compound & symmetry & system & functional & result \\
\hline
C$_{6}$H$_{6}$O$_{8}$N$_{4}$F$_{4}$ & P2$_{1}$/c & (100) surface & r2SCAN+rVV10 & surface energy 0.15 J/m2 \\
Ag$_{2}$Ga$_{2}$SeS$_{3}$ & C2 & - & DD-RSH-CAM with spin-orbit coupling & calculated excess of the least direct gap over the band gap by DD-RSH-CAM 0.00 eV \\
MnSiB & P2$_{1}$/m & (100) surface & r2SCAN & work function 3.77 eV \\
K2Nb3F9 & C2/m & - & r2SCAN & density 3.87 g/cm³; energy above competing phases -8 meV/atom; cohesive energy 5.09 eV/atom \\